Simulation summary

| formula | system | functional | remark | result |
|---|---|---|---|---|
| amorphous InGaZnO<sub>4</sub> with a surface OH density of 6.9 nm⁻² | surface Zn atom (bonded to 3 O, and to O of the adsorbate; 3.4 Å below the adsorbate-free surface's top heavy atom) beside the adsorbed product of the step O-Zr(NEtMe)3* + H2O → O-Zr(NEtMe)2(OH)* + HNEtMe (earlier: Zr(NEtMe)4 binds at O-H and loses NEtMe as HNEtMe), 0.86 nm⁻² coverage | r2SCAN+rVV10 | one small patch, and a learned potential made the glass; the surface is metastable, as it has a lower form; the product may have lower forms | minimum Zn–O bond length 1.89 Å; maximum Zn–O bond length 2.02 Å; surface–adsorbate Zn–O bond length 1.97 Å |
| hydroxylated wurtzite ZnO(10-10), with 3.0 terminal OH, 3.0 bridging OH and 3.0 H2O per nm² | surface Zn atom (bonded to 4 O; 2.6 Å below the surface's top heavy atom; one of 8 alike) | r2SCAN+rVV10 | - | minimum Zn–O bond length 1.93 Å; maximum Zn–O bond length 2.04 Å |